Crystal & Functional & Remark & Relaxed-ion interfacial 1/C [m²/F] & Added EOT (electronic + ionic response) [angstrom] \\
\hline
P21/c ZrO2(11-1) on Im-3m Nb(100) & r2SCAN+rVV10 & an idealized interface; this method failed its lab check & -1.0 & -0.3 \\
film of orthorhombic YF$_{3}$(010) on bcc W(110) & r2SCAN+rVV10 & an idealized interface; this method failed its lab check & 0.4 & 0.1 \\
film of tetragonal BiOCl(001) on bcc Ta(110) & r2SCAN+rVV10 & an idealized interface; this method failed its lab check & 2.2 & 0.8 \\
film of tetragonal TeO$_{2}$(110) on fluorite-type NiSi$_{2}$(111) & r2SCAN+rVV10 & an idealized interface; this method failed its lab check & 0.1 & 0.0 \\
film of cubic SrF$_{2}$(111) on tetragonal WSi$_{2}$(110) & r2SCAN+rVV10 & an idealized interface; this method failed its lab check & -1.2 & -0.4 \\
film of cubic ZnGa$_{2}$O$_{4}$(100) on cubic Ir(100) & r2SCAN+rVV10 & an idealized interface; this method failed its lab check & 0.2 & 0.1 \\
P63mc AlN(11-20) on P63mc MoN(11-20) & r2SCAN+rVV10 & an idealized interface; this method failed its lab check & -0.2 & -0.1 \\
film of cubic LaAlO$_{3}$(110) (distorted by relaxation) on bcc W(110) & r2SCAN+rVV10 & an idealized interface; this method failed its lab check & 0.4 & 0.1 \\
film of hexagonal Si$_{3}$N$_{4}$(0001) on bcc Mo(111) & r2SCAN+rVV10 & an idealized interface; this method failed its lab check & -0.6 & -0.2 \\
film of trigonal La$_{2}$O$_{3}$(0001) on fcc Au(100) & r2SCAN+rVV10 & an idealized interface; this method failed its lab check & 0.3 & 0.1 \\
film of perovskite YScO$_{3}$(100) on fluorite-type NiSi$_{2}$(110) & r2SCAN+rVV10 & an idealized interface; this method failed its lab check & 0.4 & 0.1 \\
film of tetragonal LaOBr(001) on cubic CoSi$_{2}$(110) & r2SCAN+rVV10 & an idealized interface; this method failed its lab check & 4.7 & 1.6 \\